{"compound": "otherwise clean InN(10-10) surface", "system": "reaction GaCl2* + H* → GaCl* + HCl(g) (elimination from an adsorbed fragment; the group's Cl leaves with the other site's H) at two bonded surface atoms (In-H and N-GaCl2), surface cell area 1.61 nm²", "method": "HSE06-D3(BJ)//r2SCAN+rVV10", "remark": "not checked against measurements; the surface rearranged as it relaxed", "reaction energy to the separated products [eV]": 1.36}
{"compound": "surface step SiIOC(CH3)(CHC(CH3)(O))* → acac* + SiI* on the Sc/Si-terminated ScSi(010) surface (axes c < a < b)", "system": "acac: acetylacetonate", "method": "r2SCAN+rVV10//rev-vdW-DF2", "remark": "not checked against measurements", "reaction energy with each species adsorbed separately [eV]": -0.81}